DFT (PBEsol) gives IrPdNi2Si4 (No. 6) a cell volume per atom of 13 Å^3/atom. MACE-MPA-0 (machine-learned potential) predicts that Hf2TiNb2N5 (No. 71) (+0.75% biaxial strain in the (010) plane) has a cell volume per atom of 11 Å^3/atom. PET-MAD-S 1.6 (machine-learned potential) predicts that ordered In0.75Ga0.25N (No. 12) (+0.8% biaxial strain in the (001) plane) has a cell volume per atom of 12 Å^3/atom. PET-MAD-S 1.6+D3(BJ) (machine-learned potential) predicts that Ga3PAs2 (No. 156) (P3m1 order with 17% unlike pairs) has a cell volume per atom of 22 Å^3/atom.